## W2Mo3 (I4/mmm), (215) surface
r²SCAN results
E$_{vac}$ − E$_{F}$: 4.12 eV

## Co$_{2}$ScGe (Fm-3m, no. 225), (331) facet
r²SCAN results
E$_{vac}$ − E$_{F}$: 3.57 eV

## PbAuPd (Cmcm, no. 63), (010) facet
r²SCAN results
E$_{vac}$ − E$_{F}$: 3.80 eV

## Au$_{2}$AgCu (P4/mmm, no. 123), (102) facet
r²SCAN results
E$_{vac}$ − E$_{F}$: 4.85 eV

## Nb$_{5}$Ta$_{4}$Ti$_{2}$ (P-1, no. 2), (-121) facet
r²SCAN results
E$_{vac}$ − E$_{F}$: 4.63 eV

## CaB$_{4}$ (P4/mbm, no. 127), (111) facet
r2SCAN+rVV10 results
E$_{vac}$ − E$_{F}$: 3.40 eV

## Nb$_{3}$Se$_{2}$ (I4/mmm, no. 139), (001) facet
r2SCAN+D4 results
E$_{vac}$ − E$_{F}$: 4.01 eV

## InZnPd (Pnma, no. 62), (103) facet
r²SCAN results
E$_{vac}$ − E$_{F}$: 4.20 eV

## Ho2Ir2Zn (Immm), (112) surface
r²SCAN results
E$_{vac}$ − E$_{F}$: 3.61 eV

## VTiB$_{4}$ (P6/mmm, no. 191), (11-24) facet
r²SCAN results
E$_{vac}$ − E$_{F}$: 4.52 eV

## Al$_{2}$Nb (P6$_{3}$/mmc, no. 194), (21-30) facet
r²SCAN results
E$_{vac}$ − E$_{F}$: 4.06 eV

## Hf$_{3}$Si (P4$_{2}$/n, no. 86), (310) facet
r²SCAN results
E$_{vac}$ − E$_{F}$: 3.57 eV

## AlNb$_{4}$C$_{2}$ (Cmcm, no. 63), (023) facet
GGA-PBEsol results
E$_{vac}$ − E$_{F}$: 3.81 eV

## BiPd$_{2}$Te (P-6m2, no. 187), (11-20) facet
RPBE results
E$_{vac}$ − E$_{F}$: 4.40 eV

## Rh$_{3}$Fe$_{4}$ (R-3m, no. 166), (10-10) facet
r²SCAN results
E$_{vac}$ − E$_{F}$: 4.40 eV

## Ti$_{2}$Zr (P6/mmm, no. 191), (30-31) facet
LDA results
E$_{vac}$ − E$_{F}$: 3.50 eV